formula; symmetry; case; method; remark; result
amorphous InGaZnO4 (a-InGaZnO4); -; "H atom (neighbours Ga at 1.54 Å (which has 3 O); nearest O at 2.60 and 2.72 Å; H at 2.24 Å) at an O vacancy holding two H (charge 0; as two H on metals; the missing O was bonded to 2 In and 1 Ga; nearest metals In at 2.0 Å, Ga at 2.0 Å, In at 2.9 Å, Ga at 3.6 Å and Ga at 3.9 Å)"; LAK on r²SCAN geometries; "such values missed their lab check, which had only other elements; a learned potential made the glass; includes a lasting rearrangement of the glass"; "²H quadrupole coupling C_Q (eQV_zz/h) 0.085 MHz; asymmetry parameter of the nuclear quadrupole interaction 0.11"
a free-standing (100) film of 2 cation layers cut from polar orthorhombic (Pca21) ZrO2; -; polar axis c, with 2 × (O replaced by 2 F) on each face per 26 Å² cell; LDA on r²SCAN+rVV10 geometries; "not checked against measurements; rough, as the bare film leaves this phase"; total-energy change per oxygen atom of the bare film replaced by 2 F, with uptake of HF and release of H2O (exothermic if negative) -2.176 eV
reaction Ir(MeCp)(cod)(g) + 7 N2H4(g) → Ir(s) + 14 HCN(g) + 33/2 H2(g); -; cod: 1,5-cyclooctadiene; rev-vdW-DF2; this method missed its lab check, putting depositions too far uphill; "reaction energy without zero-point or thermal corrections 16.88 eV; Δ_rG at 200 °C, p_i = 1 bar for every gas -2.98 eV; Δ_rG at 300 °C, p_i = 1 bar for every gas -6.18 eV; Δ_rG at 400 °C, p_i = 1 bar for every gas -9.42 eV"
free pair of neutral helium and zinc atoms; -; zero of energy at infinitely separated atoms, lowest electronic state obtained; scalar-relativistic ωB97M-V; not checked against measurements; "interaction potential at an internuclear distance of 2 Å 0.637 eV; interaction potential at an internuclear distance of 2.2 Å 0.375 eV; interaction potential at an internuclear distance of 2.4 Å 0.216 eV; interaction potential at an internuclear distance of 2.6 Å 0.121 eV; interaction potential at an internuclear distance of 2.8 Å 0.065 eV; interaction potential at an internuclear distance of 3 Å 0.034 eV"
hydroxylated α-Al2O3(0001) slab carrying 15.3 bridging OH groups per square nanometer of surface; -; "C atom (in CH3Al; bonded to 3 H and Al) of the adsorbed product of the step O-H* + O-AlMe2* → (O)2AlMe* + CH4 (earlier: AlMe3 monomer binds at O-H and loses Me as CH4), adsorbed at an areal density of 0.73/nm²"; r²SCAN+rVV10; the product may have lower forms; "bond length d(C-H) 1.09 Å; bond length d(C-Al) 1.94 Å; height above the topmost non-hydrogen atom of the adsorbate-free surface 3.0 Å"
amorphous In-Zn-O with In:Zn = 1:2; -; "In atom (bonded to 5 O and 1 H; to 6 O without the defect; 1.97 Å from the defect) at an O vacancy holding one H (charge -1; as H on metal; the missing O was bonded to 2 In and 2 Zn; nearest metals Zn at 1.9 Å, Zn at 2.0 Å, In at 2.2 Å, In at 2.4 Å and Zn at 3.3 Å)"; LAK on r²SCAN geometries; "such values missed their lab check, which had only other elements; a learned potential made the glass; it may ionize in a larger cell; metals trap two of the electrons, and in HSE06 such forms are almost never as stable as charge +1"; ¹¹⁵In nuclear quadrupole coupling constant (C_Q) -41 MHz
CN(ads) → C(ads) + N(ads) on W(110); -; -; harmonic transition-state theory on RPBE//rev-vdW-DF2; -; "lg(k_fwd/s⁻¹) at 200 °C -2.2; lg(k_fwd/s⁻¹) at 300 °C 0.5; lg(k_fwd/s⁻¹) at 400 °C 2.4; log10 of the site-normalized backward rate constant in s⁻¹ at unit coverages, 300 °C -4.5"
an O vacancy in amorphous In-Zn oxide (In:Zn = 1:3); -; 153-atom sample no. 3, Fermi level at the conduction band minimum, against ½O2; DD-PBE0; "a learned potential made the glass; not checked against measurements; the highest saddle's energy is only estimated"; ΔE_f(min) + ΔE_m(long-range) for charge state +2 3.94 eV
Al0.75Sc0.25N (wurtzite), Ge content 6.25% of cation sites, compensating cation vacancies 2.08% of cation sites; -; 0 GPa, one Al32Sc12Ge3N48 quasirandom supercell, spatially uniform +P to −P switching through P6_3/mmc; LDA; not checked against measurements; "energy barrier for polarization reversal 97.8 meV per formula unit; relative energy of the reversed state (initial state = 0, dopants not redistributed) 3.9 meV per formula unit; c-axis spontaneous polarization, half the polarization change on switching 116.2 μC/cm2"
perovskite-type SrTiO3 in which lanthanum replaces 4 of the strontium atoms and aluminum replaces 4 of the titanium atoms in 8 formula units; -; disorder modeled by one SQS, zero external stress, Cc space group, a ≤ b ≤ c in pseudocubic notation; PBEsol on r²SCAN+rVV10 geometries; not checked against measurements; "avg. Sr Born effective charge (BEC, aa component) 2.66 e; ⟨Z*_bb⟩ of Sr 2.67 e; mean Born effective charge Z*_cc of Sr 2.67 e; avg. La Born effective charge (BEC, aa component) 4.16 e; ⟨Z*_bb⟩ of La 4.31 e; mean Born effective charge Z*_cc of La 4.31 e"
HfCp(NMe2)3 adsorbed on bare TiN(111), ending in Ti; -; not dissociated, surface concentration 0.68E14 cm-2; vdW-DF2; "partly dissociated, with a bond stretched by over 18%; at best metastable, as a reacted form is lower in r2SCAN+rVV10"; shortest bond length between an C atom of the adsorbate and an Ti atom of the surface 2.10 Å
gaseous NFCl2; -; name: dichlorofluoroamine; PBE0-D3(BJ)//ωB97X-D3(BJ); "not checked against measurements; not a one-electron transition, so may not be a spectrum's first strong band"; E(neutral) − E(anion) at the optimised anion geometry (weakly bound fragments) 3.66 eV
free pair of neutral ruthenium and gold atoms; -; zero of energy at infinitely separated atoms, lowest electronic state obtained; scalar-relativistic Hartree-Fock; not checked against measurements; "interaction potential at an internuclear distance of 0.4 Å 7869.4 eV; interaction potential at an internuclear distance of 0.45 Å 5468.2 eV; interaction potential at an internuclear distance of 0.5 Å 3896.6 eV; interaction potential at an internuclear distance of 0.6 Å 2135.1 eV; interaction potential at an internuclear distance of 0.7 Å 1234.6 eV; interaction potential at an internuclear distance of 0.8 Å 723.6 eV"
amorphous In-Ga-Zn oxide (In:Ga:Zn = 1:3:6); -; "Zn atom (neighbours O at 2.00, 2.01 and 2.03 Å; nearest metal Zn at 2.83 Å; 2.19 Å from the defect) at an O vacancy holding one H (charge 0; as H on metal; the missing O was bonded to 1 Ga and 3 Zn; nearest metals Zn at 1.8 Å, Ga at 1.9 Å, Zn at 2.2 Å, Zn at 2.7 Å and Zn at 3.5 Å)"; HSE06 on r²SCAN geometries; "not checked against measurements; a learned potential made the glass; it may ionize in a larger cell; the isotropic part lacks core polarization; this form is never the stable one in HSE06"; "contact hyperfine coupling to the Zn-67 nucleus 143 MHz; smallest-magnitude principal value of the ⁶⁷Zn hyperfine tensor 137 MHz; ⁶⁷Zn hyperfine principal value (intermediate in magnitude) 138 MHz; ⁶⁷Zn hyperfine tensor eigenvalue of greatest magnitude 152 MHz"
molybdenum disilicide; #139; substrate-free layer, 1.81 nm thick, parallel to the (110) plane, 8 monolayers, 300 K, transport along [1-10]; PBEsol on rescaled r²SCAN geometries; not checked against measurements; "G_ball/W 7.65 G₀/nm; area-normalized ballistic conductance 0.328 ×10¹⁵ S/m²; conductance per unit cross section relative to bulk in the ballistic limit 2.70; σ/σ_bulk (same constant τ) 1.62"
monoclinic hafnium oxide; #14; Ir atom occupying a Hf lattice site (Ir_Hf), lowest formation energy configuration for each q; HSE06; "the supercell may bias an open shell's anisotropy; not checked against measurements"; "P_min (q = 0), lowest principal value of the elastic dipole tensor P_ij (P > 0 for expansion) -9.2 eV; intermediate principal elastic dipole component, charge 0 (sign convention: positive = expansive) -1.7 eV; largest eigenvalue of the defect force-dipole tensor at charge 0 (positive when the defect expands the lattice) 1.6 eV"
gaseous Ge(NHMe)(NEtMe); -; name: (ethylmethylamido)(methylamido)germanium; ωB97M-V without VV10//ωB97X-D3(BJ); not checked against measurements; orientationally averaged static electronic polarizability 15.4 Å³
gas-phase reaction TeH(hmds) → Te + SiMe3(NHSiMe3); -; hmds: bis(trimethylsilyl)amido; PBE0-D3(BJ); -; "absolute wavenumber of the transition state's imaginary normal mode 1429 cm^-1; internuclear distance of the partially broken Te-H bond in the activated complex 1.736 Å; internuclear distance of the partially broken Te-N bond in the activated complex 2.204 Å; transition-state N-H bond length (bond being formed) 1.529 Å"
platinum replacing one silicon atom in the topmost atomic plane of the cobalt/silicon-terminated (100) surface of CoSi; -; -; rev-vdW-DF2; "this method missed its lab check on pure metals; the clean slab may be magnetic"; substitutional energy of Pt at the Si site (μ_Pt and μ_Si from the pure solids) 1.41 eV
gas-phase dissociative electron attachment e⁻ + Ti(C5Me5)(OMe)2 → Ti(OMe)2⁻ + C5Me5; -; -; ωB97M-V//ωB97X-D3(BJ); not checked against measurements; thermodynamic threshold (T = 0 K) 3.31 eV
bare Pt(111) versus methylated amorphous SiO2 (SiOCH model) with 2.8 Si-CH3 per nm² and 1.4 OH per nm²; -; "initial uptake of tricarbonyl(trimethylenemethane)ruthenium after the inhibitor bis(dimethylamino)dimethylsilane (100 Pa; a layer with a one-molecule gap in each cell wherever it stays, which leaves SiOCH with none), P_prec = 10 Pa"; transition-state theory on rev-vdW-DF2//r²SCAN+rVV10 (no better than guessing on published processes); "this method missed its lab check on sticking probabilities; first steps on ideal surfaces, not a film's selectivity; one patch of a glass that a learned potential made; the slab may have a lower form; this approach missed its lab check on selectivity; uptake on Pt(111) may be too high; uptake on SiOCH may be too low"; log10 of the relative uptake rate on Pt(111) versus SiOCH at 150 °C 11.3
gallium nitride; #186; substitutional Zr on the Ga site at the (10-10) IDB*, net charge +1 e; r2SCAN; not checked against measurements; "E_seg at the site nearest the fault plane, negative for binding -0.068 eV; ΔE_seg (most favorable site near the fault, negative = segregation favored) -0.072 eV"
gas-phase dissociation WF5(SMe) → WF4(SMe) + F; -; -; ωB97M-V//ωB97X-D3(BJ); not checked against measurements; dissociation energy at 0 K 4.03 eV
Ru2Al3; #139; Ru-on-Al antisite (Ru_Al), Wyckoff position 4e (Al); PBEsol; it's magnetic in only some functionals; Ru defect site moment along the supercell's total magnetic moment 0.00 Bohr magnetons